Q: What does DFT-LDA give for ordered Mg0.5Zn0.5Se in Pmc21, orthorhombic?
A: The average electron effective mass is 0.14 m₀.

Task: estimate the PET-MAD-S 1.6 (machine-learned potential) result for AuGaTe2 in I4/mcm (remark: doubtful: it relaxed to a cell whose proportions differ from the given one's by over 8%; without LO-TO splitting).
Answer: ω_max(Γ) 232 cm⁻¹

Q: What does DFT (PBEsol) give for Ni3Ge in Fm-3m, cubic?
A: The enthalpy of formation is -0.27 eV/atom.
Measurements on Ni3Ge (Pm-3m) find a formation enthalpy of -117 kJ/mol.

Q: What does DFT-LDA give for HfZr2TiO8 in C222, orthorhombic (+3% (010) biaxial strain, out-of-plane dimension fixed)?
A: The strain energy per atom is 33.66 meV atom⁻¹ and the average in-plane stress (σ_xx + σ_yy)/2 (tensile > 0) is 12.69 GPa.

Task: estimate the DFT-LDA result for Ir2NiCu2Al5 in Cm, monoclinic (+3% equibiaxial strain in (010)).
Answer: mean density of states in a window of roughly ±0.2 eV centred on E_F 0.376 states/eV per atom

Q: What does GFN1-xTB (tight binding) give for GaAl4BAs6 in P3m1, trigonal?
A: The lowest q = 0 optical phonon frequency ν_opt (minus sign if imaginary) is 32.12 cm⁻¹.

Task: estimate the r2SCAN meta-GGA result for ErRu2GeC in Cmcm.
Answer: mean density of states in a window of roughly ±0.2 eV centred on E_F 1.348 states/eV per atom, spin polarization near E_F -63.66 % and max. atomic spin moment m_s 2.741 μ_B

Task: estimate the rev-vdW-DF2 result for Hg2SO4 in P2/c, monoclinic (+2.4% equibiaxial strain in (001)).
Answer: strain energy per atom 3.471 meV atom⁻¹ and average in-plane stress (σ_xx + σ_yy)/2 (tensile > 0) 1.611 GPa